Computed values

DFT-r2SCAN predicts that a neutral H interstitial in Ti2PBi in P63/mmc (32-atom cell) has a largest atomic shift in the host crystal of 0.250 Å.
DFT-r2SCAN gives neutral N at an interstitial site in Sc4InC2S in P-6m2 (supercell of 32 atoms) a largest atomic shift in the host crystal of 0.147 Å.
DFT-r2SCAN predicts that a neutral Al-on-Ag antisite in Mg3Ag2Al7 in R-3m (48-atom cell) has a largest atomic shift in the host crystal of 0.418 Å.
DFT-r2SCAN predicts that neutral Li at an interstitial site in Ba2SiS4 in P21/m (supercell of 28 atoms) has a largest atomic shift in the host crystal of 0.322 Å.
DFT-r2SCAN gives a neutral O interstitial in KAlC2O6 in R-3 (supercell of 40 atoms) a largest atomic shift in the host crystal of 0.814 Å.
DFT-r2SCAN gives neutral O at an interstitial site in Fr2CuF6 in Fm-3m (supercell of 36 atoms) a largest atomic shift in the host crystal of 0.090 Å.
rVV10 predicts that a neutral vanadium interstitial in W3VS5Se3 in P3m1 (supercell of 36 atoms) (remark: doubtful: a label or description may not fit the structure that was computed) has a largest atomic shift in the host crystal of 0.990 Å.
DFT-r2SCAN gives a neutral Cu interstitial in Sr2Cu4ZnSi3 in P-4m2 (30-atom cell) a largest atomic shift in the host crystal of 2.280 Å.
DFT-r2SCAN predicts that neutral B at an interstitial site in Cr4BiSe8 in R-3m (supercell of 26 atoms) has a largest atomic shift in the host crystal of 0.396 Å.
DFT-r2SCAN predicts that a neutral H interstitial in Ta8Pt in I4/mmm (27-atom cell) has a largest atomic shift in the host crystal of 0.051 Å.
r2SCAN+D3(BJ) gives a neutral S interstitial in SnPtS2Te2 in Pm (supercell of 24 atoms) a largest atomic shift in the host crystal of 0.664 Å.
DFT-PBEsol gives a neutral Te interstitial in Sn3Ge5SeTe7 in P1 (supercell of 32 atoms) a largest atomic shift in the host crystal of 1.163 Å.
DFT-r2SCAN gives neutral B at an interstitial site in TaNbW4Mo2 in P-4m2 (supercell of 32 atoms) a largest atomic shift in the host crystal of 0.372 Å.
r2SCAN+D3(BJ) predicts that neutral O at an interstitial site in TeSe2 in C2 (supercell of 24 atoms) has a largest atomic shift in the host crystal of 0.349 Å.
DFT-r2SCAN gives a neutral O interstitial in CdZn5SeTe5 in P3m1 (48-atom cell) a largest atomic shift in the host crystal of 0.432 Å.
DFT-r2SCAN gives neutral O at an interstitial site in La3Ru2Zn9 in C2/m (supercell of 28 atoms) a largest atomic shift in the host crystal of 0.477 Å.